DFT results

Calculations on ScCuTe2 in I-42d with SevenNet-0 (machine-learned potential) yield an elastic constant C44 of 12.01 GPa, a Poisson's ratio (Hill average) of 0.406, a longitudinal speed of sound in a polycrystal of 3.521 km/s, a transverse speed of sound in a polycrystal of 1.401 km/s and an elastic Debye temperature of 149.7 K.
Calculations on Sc2Se in P-3m1 with vdW-DF3-opt1 yield a calculated band gap of 0.00 eV.
Calculations on Ga3Ca4Ge in Pmm2 with SevenNet-0 (machine-learned potential) yield a volume of 26.3 Å³ per atom.
Calculations on ZnCd5MgTe7 in R3m (under uniaxial strain of -2% in the [11-20] direction) with GGA-PBEsol yield a calculated band gap of 0.70 eV.
With PET-OMat-S (machine-learned potential), we obtain for MnSc3Mg2S8 in R-3m (under 1 GPa) a volume of 21.0 Å³ per atom.
Calculations on InIrZrMg in F-43m with LDA yield a bulk modulus of 156 GPa.
With PET-MAD-S 1.6 (machine-learned potential), we obtain for LiTePSe in R3m (remark: without LO-TO splitting) a highest zone-center phonon of 367 cm⁻¹.
With rVV10, we obtain for NbWS3Se in P3m1 a bulk modulus of 55 GPa.